Simulation summary

Mo(C6H6)2 adsorbed on Si-terminated tetragonal MoSi2(112) precovered with 4.8 I per nm², 1.65 nm² cell by rev-vdW-DF2 (remark: this method missed its lab check on clean surfaces; includes a transfer of charge that depends on the cell, and is probably overstated) → adsorption energy (negative if bound) -1.24 eV, change in adsorption energy from the clean surface (positive if weaker) -0.20 eV
Ru(CO)<sub>5</sub>/Al-terminated RuAl(100) with an Ru precoverage of 22.3 nm⁻², A = 1.61 nm² by r2SCAN+rVV10//rev-vdW-DF2 (remark: the same calculation in rev-vdW-DF2 missed its lab check on clean surfaces; the program warned about an electronic state; an adsorbed state may be short-lived; it may split as it lands; the search may have missed a lower arrangement of the layer) → adsorption energy (negative if bound) -6.13 eV, change in adsorption energy from the clean surface (positive if weaker) -3.83 eV
RhCl(PF₃)₂ on CO/Rh(211) at a precoverage of 7.3 CO/nm², surface cell area 1.78 nm² by optB88-vdW//rev-vdW-DF2 (remark: the same calculation in rev-vdW-DF2 missed its lab check on clean surfaces; it may split as it lands) → adsorption energy (negative if bound) -3.27 eV
HiPr-amd adsorbed on Al/Cu-terminated θ-CuAl2(101), HiPr-amd: N,N'-diisopropylacetamidine by optB88-vdW//rev-vdW-DF2 (remark: the same calculation in rev-vdW-DF2 missed its lab check) → adsorption energy (negative if bound) -1.53 eV, formation energy (against CH4(g), NH3(g) and H2(g)) 5.10 eV